DFT results

formula & space group & functional & bulk modulus [GPa] \\
\hline
Sr2AlSn3 & Cm & r2SCAN meta-GGA & 39 \\
BaMg5Au3 & Cmcm & r2SCAN meta-GGA & 52 \\
cubic V$_{6}$RuPd & Pm$\bar{3}$ & r2SCAN meta-GGA & 227 \\
NbSeCl3 & P2/c & r2SCAN+rVV10 & 18 \\
triclinic SrAl$_{2}$(P$_{2}$O$_{7}$)$_{2}$ & P$\bar{1}$ & r2SCAN meta-GGA & 93 \\
cubic SrAu$_{4}$Sb & F$\bar{4}$3m & r2SCAN meta-GGA & 95 \\
tetragonal SbBO$_{4}$ & I4$_{1}$/amd & r2SCAN meta-GGA & 242 \\
C16H10N4 & P-1 & r2SCAN+rVV10 & 15 \\
tetragonal Ca$_{2}$CoIr$_{3}$Ge$_{4}$ & P$\bar{4}$m2 & r2SCAN meta-GGA & 131 \\
Sc2CrRu5B2 & P4/mbm & r2SCAN meta-GGA & 246 \\
hexagonal LaPtIn & P$\bar{6}$2m & r2SCAN meta-GGA & 94 \\
triclinic C$_{5}$H$_{9}$NS$_{2}$ & P$\bar{1}$ & r2SCAN+rVV10 & 11 \\